At the PBE level, the (010) surface of ordered Mg<sub>0.2</sub>Cd<sub>0.8</sub>S<sub>0.2</sub>Te<sub>0.8</sub> [Cm] (thickness t = 9.1 Å) shows an E<sub>vac</sub> − E<sub>CBM</sub> of 3.93 eV. At the PBEsol level, the (11-20) surface of ordered In<sub>0.5</sub>Ga<sub>0.5</sub>As [P3m1] (thickness t = 6.3 Å) shows an E<sub>vac</sub> − E<sub>CBM</sub> of 4.41 eV. According to PBEsol, the (010) surface of ZnHg<sub>2</sub>Te<sub>3</sub> [Imm2] (thickness t = 20.6 Å) has an E<sub>vac</sub> − E<sub>CBM</sub> of 4.76 eV. According to PBEsol, the (111) surface of antifluorite Li<sub>2</sub>Se [Fm-3m] (thickness t = 10.3 Å) has an E<sub>vac</sub> − E<sub>CBM</sub> of 1.41 eV. According to optB88-vdW, an ultrathin sheet of PtS<sub>2</sub> [P-3m1] (1L) has an E<sub>vac</sub> − E<sub>CBM</sub> of 4.71 eV. According to PBEsol, the (111) surface of cubic Ag<sub>2</sub>O [Pn-3m] (thickness t = 10.9 Å) has an E<sub>vac</sub> − E<sub>CBM</sub> of 4.65 eV. According to r2SCAN, the (11-20) surface of AlGa<sub>2</sub>AsSb<sub>2</sub> [P3m1] (thickness t = 8.5 Å) has an E<sub>vac</sub> − E<sub>CBM</sub> of 3.96 eV. According to PBEsol, the (100) surface of K2HgO2 [I4/mmm] (3.9 Å film) has an E<sub>vac</sub> − E<sub>CBM</sub> of 0.89 eV. At the HSE06@PBE level, the (11-20) surface of ordered Sn<sub>0.25</sub>Si<sub>0.75</sub> [R3m] (H-passivated thin film, t = 4.0 Å) shows an E<sub>vac</sub> − E<sub>CBM</sub> of 2.71 eV. At the PBE+D3(BJ) level, a sheet of W2MoS6 [Cm] (2 layers) (remark: doubtful) shows an E<sub>vac</sub> − E<sub>CBM</sub> of 3.97 eV. According to LDA+U, the (100) surface of HfTiO4 [I-4m2] (3.9 Å film) has an E<sub>vac</sub> − E<sub>CBM</sub> of 3.48 eV. According to r2SCAN, the (11-20) surface of InCuSe<sub>2</sub> [R3m] (thickness t = 8.2 Å) has an E<sub>vac</sub> − E<sub>CBM</sub> of 4.38 eV. Experimentally, InCuSe2 (chalcopyrite, I-42d) has an electron affinity of 4.6 eV (p-type). At the r2SCAN+D3(BJ) level, the (11-20) surface of ordered In<sub>0.5</sub>Ga<sub>0.5</sub>P<sub>0.5</sub>As<sub>0.5</sub> [R3m] (thickness t = 10.4 Å) shows an E<sub>vac</sub> − E<sub>CBM</sub> of 4.08 eV. At the PBE level, the (11-20) surface of Si<sub>2</sub>CGe [P3m1] (thickness t = 3.5 Å) shows an E<sub>vac</sub> − E<sub>CBM</sub> of 4.45 eV. According to LDA, the (11-20) surface of InGaP2 [P3m1] (6.0 Å film) has an E<sub>vac</sub> − E<sub>CBM</sub> of 4.63 eV. According to PBEsol, the (11-20) surface of MgCdZn2S4 [P3m1] (5.9 Å film) has an E<sub>vac</sub> − E<sub>CBM</sub> of 3.60 eV. At the LDA level, the (11-20) surface of ordered Ge<sub>0.5</sub>Sn<sub>0.5</sub>S<sub>0.5</sub>Se<sub>0.5</sub> [R3m] (thickness t = 6.0 Å) shows an E<sub>vac</sub> − E<sub>CBM</sub> of 4.29 eV. At the HSE06 level, a neutral Te-site vacancy (site 3 of 5) in a sheet of ordered BiSbSe<sub>0.5</sub>Te<sub>2.5</sub> (simulation box of 20 atoms) (remark: doubtful) shows an E<sub>vac</sub> − E<sub>CBM</sub> of 4.69 eV. According to PBEsol, a sheet of Bi2S3 has an E<sub>vac</sub> − E<sub>CBM</sub> of 4.46 eV. At the SCAN level, the (11-20) surface of Al<sub>2</sub>O<sub>3</sub> [R3m] (thickness t = 4.5 Å) shows an E<sub>vac</sub> − E<sub>CBM</sub> of 3.15 eV. As measured, Al2O3 (amorphous) has an electron affinity of 3 eV. According to revPBE+D3(BJ), an ultrathin sheet of In<sub>6</sub>Se<sub>3</sub>Te<sub>2</sub>S [Cm] (1L) (remark: doubtful) has an E<sub>vac</sub> − E<sub>CBM</sub> of 4.06 eV. At the LDA level, the (010) surface of ordered YSc<sub>1.5</sub>Al<sub>0.5</sub>N<sub>3</sub> [C2/m] (thickness t = 14.6 Å) shows an E<sub>vac</sub> − E<sub>CBM</sub> of 2.35 eV. At the PBEsol level, the (111) surface of diamond-cubic Ge [Fd-3m] (H-passivated thin film, t = 9.9 Å) shows an E<sub>vac</sub> − E<sub>CBM</sub> of 4.02 eV. At the PBE level, the (110) surface of ordered SrSe<sub>0.5</sub>S<sub>0.5</sub> [P4/mmm] (thickness t = 6.2 Å) shows an E<sub>vac</sub> − E<sub>CBM</sub> of 1.94 eV.